Simulation summary

perovskite phase of PbTiO3, (001) film at -2% biaxial strain, space group P4mm, pseudocubic axes a ≤ b
functional: DFT-LDA
remark: the same calculation in r2SCAN+rVV10 missed its lab check; the cell is polar, so this may be a frozen ferroelectric's response; r2SCAN+rVV10 missed a lab check of how strain shifts anatase's soft mode
ω_soft (E ∥ a): 85 cm⁻¹
soft TO mode frequency for E ∥ b: 85 cm⁻¹
soft-mode frequency along the c axis: 146 cm⁻¹
Δε_soft/ε_ion along a: 0.68
Δε_soft/ε_ion along b: 0.68
fraction of the c-axis ionic permittivity due to the soft mode: 0.60

gas-phase reaction P(OiPr)3 → PH(OiPr)2 + Me2CO
functional: PBE0-D3(BJ)
imaginary frequency of the transition state (absolute value): 404 cm⁻¹
length of the C-H bond being cleaved at the first-order saddle point: 1.286 Å
length of the P-O bond being cleaved at the first-order saddle point: 2.077 Å
d_TS(P-H), forming bond: 1.694 Å

TiN (100), bare, reaction [C6H13S]* + Ru(EtCp)2 → EtCp* + [C6H13S]Ru(EtCp) (Ru(EtCp)2 = bis(ethylcyclopentadienyl)ruthenium) at a full inhibitor layer of hexanethiol (bound by HexSH → C6H13S* + ½ H2; 5.6 per nm²), 1.78 nm² cell, gas at 10 Pa
functional: transition-state theory on rev-vdW-DF2//r²SCAN+rVV10
remark: not checked against measurements; a surface atom is drawn up, over an unknown barrier; from a constrained structure, not a true saddle; its electronic state is in doubt; with estimated vibrations
log10(k/s⁻¹) from the adsorbed state at 250 °C: -91.3

a-In–Ga–Zn–O with cation ratio In:Ga:Zn = 2:2:1, Ga atom (bonded to 4 O; 3.39 Å from the defect) at interstitial H (charge -1; as H on metal; nearest metals In at 1.7 Å, In at 3.1 Å, In at 3.2 Å, Ga at 3.4 Å and Ga at 3.5 Å)
functional: HSE06 on r²SCAN geometries
remark: such values missed their lab check; a learned potential made the glass; usually not the lowest form at this charge; includes a lasting rearrangement of the glass; the sign means little, as η is near 1
⁷¹Ga quadrupole coupling C_Q (eQV_zz/h): 18.9 MHz

wurtzite GaN (P63mc), interstitial Ar
functional: HSE
remark: the carriers may be the host's own; a lower state may be missing; this method missed its lab check on levels
zero-phonon line for electron capture in charge state +1: 1.84 eV
Franck–Condon relaxation energy on electron trapping by the +1 charge state: 1.05 eV
average phonon energy for electron capture in charge state +1: 65 meV
lower limit of the Huang-Rhys parameter for electron capture at q = +1: 16.2
classical ΔE_b for nonradiative electron capture at charge +1: 0.15 eV
PL peak position for radiative electron capture by the +1 charge state: 0.79 eV

surface reaction SiH2I(a) → SiHI(a) + H(a) on the Si termination of TiSi(210) (unit cell axes b < c < a)
functional: rev-vdW-DF2
remark: this method missed its lab check
activation energy (E_a) relative to the adsorbed reactant state: 0.41 eV

bixbyite indium sesquioxide, F_O–Vac_In, charge -1, spin 1/2, on the In site with 6 O at a mean 2.19 Å, about C1 symmetry
functional: PBEsol on HSE06 geometries
remark: this charge is never the stable one
total fluorine spin population: 0.00 electrons
total indium spin population: -0.02 electrons
total oxygen spin population: 1.02 electrons

α-SnO (P4/nmm), Re on Sn's site
functional: DD-RSH-CAM
remark: an unsure finite-size correction; this method missed its lab check on levels
zero-phonon line for electron capture in charge state +1: 0.30 eV
Franck–Condon relaxation energy on electron trapping by the +1 charge state: 0.30 eV
average phonon energy for electron capture in charge state +1: 46 meV
lower limit of the Huang-Rhys parameter for electron capture at q = +1: 6.6
classical ΔE_b for nonradiative electron capture at charge +1: 0.00 eV